DFT results

crystal & system & theory & remark & relaxation energy in charge state 0, from the equilibrium geometry of charge state -1 [eV] & electron–phonon coupling strength (Huang–Rhys factor) in charge state 0, from the geometry of charge state -1 & effective phonon energy ħΩ in charge state 0, along the 0/-1 configuration coordinate [meV] & relaxation energy in charge state -1, from the equilibrium geometry of charge state 0 [eV] & electron–phonon coupling strength (Huang–Rhys factor) in charge state -1, from the geometry of charge state 0 & effective phonon energy ħΩ in charge state -1, along the 0/-1 configuration coordinate [meV] \\
\hline
β-silicon carbide & Co incorporated on the Si sublattice (Co_Si), total magnetic moment 1 μB for q = 0 and 2 μB for q = -1, metastable configuration at q = -1 & HSE & such values missed their lab check & 0.32 & 4.8 & 57 & 0.35 & 5.1 & 62 \\